DFT results

At the DD-RSH-CAM level, Ir_Ge in cristobalite-like germanium diselenide in I-42d, No. 122 (remark: the carriers may be the host's own; a further charge may be stable) shows a lowest charge state that is stable of -3 e.

At the DD-RSH-CAM level, Re_Al in ordered In0.5Al0.5P in P-4m2, No. 115 shows a lowest charge state that is stable of -1 e.

According to r²SCAN+rVV10 with HSE06 band edges, Cl_i in ordered Mg0.75Cd0.25Te in P-43m, No. 215 (ordered alloy) (remark: a lower state may be missing; a further charge may be stable) has a lowest charge state that is stable of -1 e.

At the DD-RSH-CAM level, interstitial B in cubic Y2O3 in Ia-3 (remark: a lower state may be missing; the carriers may be the host's own; a charge may not be stable; a further charge may be stable; this method missed its lab check) shows a lowest charge state that is stable of -3 e.

At the r²SCAN+rVV10 with HSE06 band edges level, Ru_i in ordered AlSb0.75As0.25 in P-43m, No. 215 (ordered alloy) (remark: a lower state may be missing; a charge may not be stable) shows a lowest charge state that is stable of -1 e.

According to r²SCAN with HSE06 band edges, Pt_Sc in ordered Sc0.125Al0.875N in Cm, No. 8 (ordered alloy) (remark: a further charge may be stable) has a lowest charge state that is stable of -3 e.

At the r²SCAN with HSE06 band edges level, Ir_Al in ordered In0.25Al0.75P in P-43m, No. 215 (ordered alloy) (remark: a charge may not be stable) shows a lowest charge state that is stable of -2 e.

According to HSE06, Pd_Al in aluminum antimonide (AlSb) in F-43m, No. 216 (remark: a charge may not be stable) has a lowest charge state that is stable of -3 e.

According to HSE06, B on Nb's site in ferroelectric LiNbO3 in R3c has a lowest charge state that is stable of -2 e.

According to DD-RSH-CAM, Ce on Ge's site in diamond-cubic Ge (remark: a further charge may be stable; this method missed its lab check) has a lowest charge state that is stable of -1 e.

According to HSE06, Mo_Nb in ζ-niobium pentoxide has a lowest charge state that is stable of -2 e.

According to DD-RSH-CAM, Ni on Si's site in ZrSiO4 in I41/amd (remark: this method missed its lab check) has a lowest charge state that is stable of -2 e.

At the r²SCAN with HSE06 band edges level, Re_Ga in ordered Ga0.75Al0.25P in P-43m, No. 215 (ordered alloy) shows a lowest charge state that is stable of -1 e.

At the DD-RSH-CAM level, Nb on Ga's site in GaAl3P4 in P-43m (an ordered alloy) (remark: a charge may not be stable) shows a lowest charge state that is stable of -1 e.

At the r²SCAN with HSE06 band edges level, W_Mg in ordered Mg0.25Zn0.75Se in P-43m, No. 215 (ordered alloy) shows a lowest charge state that is stable of 0.00 e.

According to DD-RSH-CAM, Bi_Mg in magnesium oxide (MgO) in Fm-3m, No. 225 has a lowest charge state that is stable of -3 e.